{"compound": "Pr2NiZrO6", "space_group": "P21/c", "method": "r2SCAN+U", "remark": "4f moments left out", "total magnetic moment per atom [μ_B/atom]": 0.00}
{"compound": "Sr2OsO3", "space_group": "Immm", "method": "r²SCAN", "total magnetic moment per atom [μ_B/atom]": 0.00}
{"compound": "La5CS4", "space_group": "I4/m", "method": "r²SCAN", "total magnetic moment per atom [μ_B/atom]": 0.00}
{"compound": "Tc3Al2", "space_group": "P4/nmm", "method": "r²SCAN", "total magnetic moment per atom [μ_B/atom]": 0.00}
{"compound": "Ca3MgSe4", "space_group": "P4/mmm", "method": "r2SCAN+rVV10", "total magnetic moment per atom [μ_B/atom]": 0.00}
{"compound": "Na2SiO3", "space_group": "Cmc21", "method": "r²SCAN", "total magnetic moment per atom [μ_B/atom]": 0.00}
{"compound": "LiNbO3-type magnesium metastannate", "method": "r²SCAN", "total magnetic moment per atom [μ_B/atom]": 0.00}
{"compound": "GaNb3O9", "space_group": "Pmc2_1", "method": "r²SCAN", "total magnetic moment per atom [μ_B/atom]": 0.00}
{"compound": "Ta2Nb2C3", "space_group": "C2/m", "method": "r²SCAN", "total magnetic moment per atom [μ_B/atom]": 0.00}
{"compound": "Bi3FeO7", "space_group": "P2_1", "method": "r²SCAN", "total magnetic moment per atom [μ_B/atom]": 0.00}
{"compound": "Cu3TaSe3S", "space_group": "R3m", "method": "r²SCAN", "total magnetic moment per atom [μ_B/atom]": 0.00}
{"compound": "CuMo2O7", "space_group": "P2/c", "method": "r2SCAN+U", "total magnetic moment per atom [μ_B/atom]": 0.00}
{"compound": "hafnon (hafnium(IV) silicate)", "method": "PBE0", "total magnetic moment per atom [μ_B/atom]": 0.00}
{"compound": "CdFe2(AsO4)2(OH)2", "space_group": "P2_1/c", "method": "r2SCAN+U", "total magnetic moment per atom [μ_B/atom]": 0.00}
{"compound": "CdInAsS", "space_group": "R3m", "method": "HSE06+D3", "total magnetic moment per atom [μ_B/atom]": 0.00}
{"compound": "Mg3ZnTe4", "space_group": "P-43m", "method": "r2SCAN0", "total magnetic moment per atom [μ_B/atom]": 0.00}
{"compound": "La2Rh2Sn", "space_group": "P4/mbm", "method": "r²SCAN", "total magnetic moment per atom [μ_B/atom]": 0.00}
{"compound": "CaGdHg2", "space_group": "Fm-3m", "method": "r²SCAN", "total magnetic moment per atom [μ_B/atom]": 0.00}
{"compound": "SnSb2Te3", "space_group": "P-3m1", "method": "r²SCAN", "total magnetic moment per atom [μ_B/atom]": 0.00}
{"compound": "Ba6SnO2", "space_group": "C2/m", "method": "r2SCAN+rVV10", "remark": "the magnetic order is undecided", "total magnetic moment per atom [μ_B/atom]": 0.19}
{"compound": "Ag2SnCl6", "space_group": "Pnnm", "method": "HSE", "total magnetic moment per atom [μ_B/atom]": 0.00}
{"compound": "YRe2SiC", "space_group": "Pnma", "method": "GGA-PBEsol", "total magnetic moment per atom [μ_B/atom]": 0.00}
{"compound": "PbY2Te4", "space_group": "C2/m", "method": "r2SCAN+rVV10", "total magnetic moment per atom [μ_B/atom]": 0.00}
{"compound": "Na3MgHP2O8", "space_group": "P-1", "method": "r2SCAN+rVV10", "total magnetic moment per atom [μ_B/atom]": 0.00}